Task: estimate the HSE06-D3(BJ)//r2SCAN+rVV10 result for the etch step (*O)3SiF + HF(g) + NH3(g) → (*O)2SiF2 + *OH + NH3(g) (HF breaking the Si-O back bond, with NH3 as the proton's relay) on amorphous SiO2 with 1.4 free OH per nm² (at the Si that starts bonded to F at 1.58, O at 1.63, O at 1.63 and O at 1.65 Å, whose 1.65 Å bond breaks, 1.45 nm² cell) (remark: one patch of a glass that a learned potential made; one site of one small amorphous model; the surface is metastable, as it has a lower form).
Answer: calculated gap of the thin slab with its surface states (before the step) 6.94 eV, highest occupied level of the slab (before the step, relative to vacuum) -8.98 eV, lowest unoccupied level of the slab (before the step, relative to vacuum) -2.03 eV, calculated gap of the thin slab with its surface states (after the step, with any gaseous product gone) 6.96 eV, highest occupied level of the slab (after the step, with any gaseous product gone, relative to vacuum) -8.80 eV and lowest unoccupied level of the slab (after the step, with any gaseous product gone, relative to vacuum) -1.83 eV

Task: estimate the HSE06-D3(BJ)//r2SCAN+rVV10 result for the etch step (*Si)2(*SiH)Si(NH2) + H2O(g) + H2O(g) → (*Si)2Si(NH2)(OH) + *SiH2 + H2O(g) (H2O breaking the Si-Si dimer bond, with a second H2O as the proton's relay) on Si(100)-(2×1) fully covered by NH2–Si–Si–H dimers, all oriented the same way within the row (1.18 nm² cell) (remark: its k-points omit Γ, so the gap may be too wide; the saddle may be that of another motion).
Answer: calculated gap of the thin slab with its surface states (at the transition state) 1.76 eV

Q: What does HSE06-D3(BJ)//r2SCAN+rVV10 give for the etch step (*Ge)GeH2F + HF(g) + H2O(g) → *GeH + GeH2F2(g) + H2O(g) (HF breaking the last Ge-Ge back bond, with H2O as the proton's relay) on Ge(111), with one H on each top Ge atom (1.25 nm² cell) (remark: its k-points omit Γ, so the gap may be too wide)?
A: The calculated gap of the thin slab with its surface states (before the step) is 1.82 eV, the highest occupied level of the slab (before the step, relative to vacuum) is -5.00 eV, the lowest unoccupied level of the slab (before the step, relative to vacuum) is -3.18 eV, the calculated gap of the thin slab with its surface states (after the step, with any gaseous product gone) is 1.82 eV, the highest occupied level of the slab (after the step, with any gaseous product gone, relative to vacuum) is -4.87 eV and the lowest unoccupied level of the slab (after the step, with any gaseous product gone, relative to vacuum) is -3.06 eV.

Q: What does r2SCAN+rVV10 give for the reaction N-Ti(NH2)2(NMe2)* + NH3 → N-Ti(NH2)3* + HNMe2 (co-reactant's ligand exchange; following N-H* + Ti(NMe2)4 → N-Ti(NMe2)3* + HNMe2 and then N-Ti(NMe2)3* + NH3 → N-Ti(NH2)(NMe2)2* + HNMe2 and then N-Ti(NH2)(NMe2)2* + NH3 → N-Ti(NH2)2(NMe2)* + HNMe2; the grafted Ti is bonded to one NH of the surface) on β-Si3N4(0001) with 6.0 NH2 and 6.0 NH per nm² (1.50 nm² cell)?
A: The calculated gap of the thin slab with its surface states (before the step) is 3.15 eV, the calculated gap of the thin slab with its surface states (at the transition state) is 2.58 eV and the calculated gap of the thin slab with its surface states (after the step, with any gaseous product gone) is 2.96 eV.